DFT results

[r2SCAN] ScFe5Ga7 (space group Cm): density of states within about 0.4 eV of the Fermi level = 0.428 states/eV per atom, spin polarisation near the Fermi level = -17.20 %, largest spin moment on one atom = 2.705 μB
[r2SCAN] Mo5CuAl2 (space group P-4m2, no. 115), neutral vacancy on the aluminum sublattice (V_Al), periodic cell with 32 atoms: density of states within about 0.4 eV of the Fermi level = 0.619 states/eV per atom
[rev-vdW-DF2] Ca4Pt8Al5GaSi2 (space group Cmm2, no. 35), distant dopant pair: density of states within about 0.4 eV of the Fermi level = 0.476 states/eV per atom
[mBEEF] Ni2SnSb (space group P-6m2, no. 187): density of states within about 0.4 eV of the Fermi level = 0.471 states/eV per atom
[HSE06] Hf3MnIr2 (space group P4/mmm, no. 123), neutral vacancy on the manganese sublattice (V_Mn), periodic cell with 24 atoms: density of states within about 0.4 eV of the Fermi level = 0.348 states/eV per atom
[r2SCAN] Hf2Sn (space group I4/mcm, no. 140): density of states within about 0.4 eV of the Fermi level = 0.399 states/eV per atom
[HSE06] TaNbSn4 (space group I4/mcm, no. 140), arsenic substitutional on tin (As_Sn), 1 out of 16: density of states within about 0.4 eV of the Fermi level = 0.424 states/eV per atom
[r2SCAN+SOC] VWPt6 (space group P-6m2), neutral V-on-Pt antisite (site 1 of 2), 24-atom cell: density of states within about 0.4 eV of the Fermi level = 0.784 states/eV per atom